DFT results

* the reaction N2H4* → NH2NH* + H* on Ir(111) precovered with 3.1 acac per nm², 1.61 nm² cell, acac: acetylacetonate: harmonic transition-state theory on r2SCAN+rVV10//rev-vdW-DF2 (remark: the same calculation in rev-vdW-DF2 missed its lab check on clean surfaces' barriers; the layer rearranges into a lower form than its reference; the layer rearranges into a higher form than its reference, and a lower one may exist; the layer has a lower arrangement that the search missed; the barrier may be too high, as the path starts above the reactants' lowest state; the search may have missed a lower arrangement of the layer) log10 of the reverse rate constant in s⁻¹ at 300 °C, per site at unit coverages 8.7
* an antiparallel bilayer of CdI2-type ZnBr2 on PtSe2 in AbC AcB stacking, sites lettered from the bottom, anions in capitals, strained to a common lattice: rev-vdW-DF2 (remark: not checked against measurements) computed energy gap 1.34 eV
* tellurobismuthite (bismuth telluride), Ti_i: r2SCAN+rVV10 with HSE06 band edges (remark: a lower state may be missing; spin-orbit coupling matters here, and is left out; less sure for a partly filled d or f shell; a charge may not be stable; this method missed its lab check) (4+/3+) transition level above the valence band 0.09 eV, (4+/3+) transition level below the conduction band 0.76 eV
* ruthenium aluminide (RuAl) in Pm-3m, cubic, random distribution of Ta on the Al sublattice, concentration 6% on the aluminum sublattice, 2.8 per 100 sites overall, frozen ions, orientationally averaged: PBEsol + Kubo-Greenwood ρ_0 11.4 μΩ-cm, ρ_res/c (c = defect concentration) 4.0 μΩ cm per % of sites
* α-cristobalite SiO2(101) with 4.9 single silanols per nm², reaction O-La(C5H5)2* + H2O → O-La(C5H5)(OH)* + CpH (co-reactant's ligand exchange; following O-H* + LaCp3 → O-La(C5H5)2* + CpH; the grafted La is bonded to two O and two OH of the surface), 1.63 nm² cell: rev-vdW-DF2//r2SCAN+rVV10 (remark: r2SCAN+rVV10 missed its lab check on barriers; a lower path may exist) ΔE‡ relative to the adsorbed reactants 0.96 eV, transition state energy E_TS referenced to the non-interacting reactants 0.18 eV, reverse activation energy relative to the adsorbed products 0.37 eV, effective activation barrier E_eff (maximum height of any state above any preceding state, desorption included) 0.96 eV
* wurtzite AlN in P63mc, S on N's site next to Zn on Al's site, in its lowest form at each charge: hybrid DFT (HSE06) (remark: not checked against measurements) (1+/0) donor level above the valence band 0.34 eV, dε(+1/0)/dP, referenced to the VBM -2 meV/GPa, shift per unit pressure of the (+1/0) trap depth measured from the conduction band edge, E_C − E_T 46 meV/GPa
* theta-Al2O3 in C2/m, interstitial Pt, in the lowest form on its migration path: hybrid DFT (HSE06) (remark: a rival form or path lies close; not checked against measurements) lowest of the three principal elastic dipole components, charge +2, Fermi level pinned to the VBM (positive = lattice dilation) 26.6 eV, second-largest principal value of the elastic dipole tensor P_ij at q = +2 with the Fermi level at the valence band edge (positive sign for expansion) 32.4 eV, elastic dipole tensor, max. principal value (q = +2, E_F at VBM, > 0 for expansion) 35.1 eV
* amorphous In-Ga oxide (In:Ga = 1:1), O atom (bonded to 3 Ga; to 1 In and 3 Ga without the defect; 3.03 Å from the defect) at an O vacancy holding one H (charge +1; as H on metal; the missing O was bonded to 3 In and 1 Ga; nearest metals In at 2.5 Å, In at 2.5 Å, In at 2.7 Å, Ga at 2.7 Å and In at 3.0 Å): DFT (r2SCAN) (remark: such values missed their lab check; a learned potential made the glass; includes a lasting rearrangement of the glass) ¹⁷O NMR quadrupolar coupling parameter C_Q 4.57 MHz, electric-field-gradient (EFG) asymmetry η 0.72
* breaking of the Si-N bond by HF2⁻(aq) in SiN_x modeled as the cluster SiF3-N(SiH3)2, with 4 extra explicit water molecules and 1 M etchant, via an associative route: ωB97M-V/C-PCM//B3LYP-D4 (remark: this method missed its lab check) G_rel of the 3rd intermediate (adduct, T = 25 °C, zero at isolated reactants) -62.6 kJ/mol, fourth transition-state free energy with respect to infinitely separated reactants (silicon–nitrogen bond cleavage, 25 °C) -53.1 kJ/mol, product-complex free energy at 25 °C, referenced to the free reactants -77.6 kJ/mol
* otherwise H-passivated Si(001)-(2×1) surface, band of the antisymmetric deformation of GeH3 bonded to Ge (2 modes per cell) at the reacting site after the step Ge2H6(g) → Ge2H5* + H* (at the two atoms of one dimer (bare Si and bare Si)), computational cell 2.4 nm² in area: r2SCAN+rVV10 (remark: the product may have lower forms) intensity-weighted average harmonic wavenumber 880 cm⁻¹, vibrational wavenumber in the harmonic approximation with hydrogen exchanged for deuterium 625 cm⁻¹
* clean GaN(10-10) slab, band of the Si-N stretch of N bonded to three Ga and Si (mixed with the symmetric Ga-N stretch of N bonded to three Ga and Si; one mode per cell) at the reacting site after the step SiMe3(NMe2) → SiMe3* + NMe2*, computational cell 1.0 nm² in area: r2SCAN+rVV10 (remark: the product may have lower forms) ω_harm 766 cm⁻¹
* 4H-silicon carbide in P63mc, hexagonal, Ru_i, overall spin moment 0 μB when the defect charge is +2, 1 μB when it is +1: DD-r2SCAN (remark: such values missed their lab check) emission linewidth at 0 K for hole capture by the +1 charge state 0.42 eV
* uncoated rutile-phase GeO2(110), ordered monolayer of the carboxylic acid C11H5F17O2 (R-COOH → RCOO* + H*, R = 1H,1H,2H,2H-perfluorodecyl, H* on a surface anion), areal density 2.8 nm⁻², 1-molecule supercell: optB88-vdW on rev-vdW-DF2 geometries (remark: not checked against measurements; sensitive to the slab's thickness) grafting energy per molecule from the vapour onto the ungrafted surface (favourable when negative) -3.35 eV
* splitting of surface-bound MoOCl4 into surface-bound MoCl4 and one oxygen adatom on the molybdenum/silicon-terminated (110) face of tetragonal MoSi2: harmonic transition-state theory on rev-vdW-DF2 (remark: this method missed its lab check on barriers; it probably has a faster way to split) log10 of the forward rate coefficient in s⁻¹ at 200 °C 5.3, log10 of the forward rate coefficient in s⁻¹ at 300 °C 6.6, log10 of the forward rate coefficient in s⁻¹ at 400 °C 7.6, log10 of the reverse rate constant in s⁻¹ at 300 °C, per site at unit coverages -0.4, log10 of the reaction probability per gas-surface collision at 300 °C 0.0
* HfF4(100) with one added HfF4 unit, reaction Hf* + 4 F* + 3 H2(g) → HfH3F(g) + 3 HF(g) at the added Hf atom (originally bonded to 6 F), 1.52 nm² cell: ωB97M-V//r2SCAN+rVV10 (remark: r2SCAN+rVV10 missed its lab check on which materials etch) overall reaction energy per atom removed 8.70 eV
* bixbyite scandium oxide, vacancy-mediated Ti diffusion on the Sc sublattice, path: the lowest for long-range travel, charge -2: hybrid DFT (HSE06) (remark: a rival form or path lies close; not checked against measurements) migration volume (positive if pressure raises the barrier) 6.4 Å3, lowest slope of migration energy vs. tensile biaxial strain in the (001) plane among hop orientations -288 meV/%, highest slope of migration energy vs. tensile biaxial strain in the (001) plane among hop orientations 30 meV/%, lowest (signed) strain coefficient of the migration energy among orientations, under uniaxial tension along [110] -162 meV/%, (∂E_m/∂ε)_max over orientations, uniaxial stress along [110], tension positive 48 meV/%
* amorphous In-Ga oxide (In:Ga = 1:2), O atom (bonded to 4 In at 2.18 to 2.31 Å), defect-free, quenched sample 8: r2SCAN with semicore states (remark: such values missed their lab check; a learned potential made the glass) ¹⁷O NMR quadrupolar coupling parameter C_Q 4.70 MHz
* amorphous indium gallium oxide (2:1 In:Ga) with one O replaced by F, at an O position whose bonds measured 1.92 and 1.94 Å to Ga and 2.06 Å to In before the defect was introduced: DFT (r2SCAN) (remark: a learned potential made the glass; not checked against measurements; one site in one model; includes a lasting rearrangement of the glass) Fermi level, counted upwards from the conduction band minimum, at which the ion takes two electrons and parts into a neutral O vacancy and a distant ion (charge +1) 1.00 eV
* Zn- and W-codoped o-Hf0.5Zr0.5O2 (Pca2₁), Zn at 3.12% and W at 3.12% of the cation sublattice, fully relaxed Hf15Zr15ZnWO64 supercell, one special quasi-random structure: DFT (r2SCAN) ⟨ε^S⟩, static relative permittivity 24.9, clamped static relative permittivity along a (long axis) 21.3, ε_b at fixed strain (static) 27.0, clamped static relative permittivity along the polar axis c 26.4
* ZrO2(001) (monoclinic, clean surface), etch step *ZrCl3 + *O + HCl(g) → *ZrCl3-Cl + *O-H (HCl splitting its H-Cl bond; once the site has reacted with 3 HCl), simulation box with 1.07 nm² in-plane area: RPBE//r2SCAN+rVV10 (remark: not checked against measurements; the surface is metastable, as it has a lower form) adsorption energy ΔE_ads of the unreacted species (more negative = more strongly bound) 0.09 eV
* short-circuited Pt(111)/wurtzite Al0.67Sc0.33N(0001)/Pt(111) capacitor, 8 cation planes thick, ordered alloy with zigzag chains of the rarer cation, fcc Pt strained to fit the film, abrupt single-domain model, polarized from bottom to top, with one added N atom in the layer of cation plane 6 from the bottom, one per 55 Å², neutral cell: PBEsol on r2SCAN+rVV10 geometries (remark: not checked against measurements) formation energy of the inserted nitrogen atom relative to N2 at 0 K, uncorrected 2.76 eV
* two-layer heterojunction with InSe above and polar α-In2Se3 below, 1×1-on-1×1 interface, polar layer strained to the common lattice, its dipole oriented away from the InSe adjoining its hexacoordinate side: rev-vdW-DF2 (remark: not checked against measurements; sensitive to the choice of valence shells) interlayer adhesion energy 17.22 meV/Å², interlayer separation measured between the facing planes of atoms 2.910 Å
* reaction CoCp(CO)2(g) + 5/2 HCHO(g) → Co(s) + 5/2 C2H2(g) + 9/2 CO(g) + 5/2 H2(g): r2SCAN+rVV10//rev-vdW-DF2 (remark: this method missed its lab check, putting depositions too far uphill) electronic energy of reaction 8.35 eV, Δ_rG at 200 °C, p_i = 1 bar for every gas 3.45 eV, Δ_rG at 300 °C, p_i = 1 bar for every gas 2.59 eV, Δ_rG at 400 °C, p_i = 1 bar for every gas 1.72 eV
* antipolar Pbca Hf0.5Zr0.5O2 (211) slab in vacuum (5 cation layers), indices based on a 10.0 × 5.2 × 5.1 Å unit cell, layered Hf/Zr ordering, 3 adsorbed HF per face, 90 Å² surface cell: r2SCAN on r2SCAN+rVV10 geometries (remark: not checked against measurements; sensitive to the arrangement of H) absolute difference in E_vac between the top and bottom surfaces 0.69 eV